Calculated properties

With r2SCAN meta-GGA, we obtain for an extra Co atom in FSG dielectric (SiOF) (7% F) (q = 0, ensemble mean over amorphous models, lowest-energy site in each) (remark: this method missed its lab check; the glass is a bond-switching model) a nearest-neighbor distance of Co of 1.81 angstrom.
With LAK on r2SCAN geometries, we obtain for an O atom (bonded to 1 In, 1 Ga and 1 Zn; 3.80 Å from the defect) at an O vacancy holding two H (charge +2; as one H on metal and a hydroxyl; the missing O was bonded to 2 In and 2 Zn; nearest metals Zn at 1.9 Å, Zn at 2.0 Å, In at 2.3 Å, In at 2.7 Å and Ga at 3.5 Å) in amorphous InGaZnO4 of low density (5.24 g/cm³) (remark: such values missed their lab check; a learned potential made the glass) a NQCC C_Q for ¹⁷O of 5.21 MHz.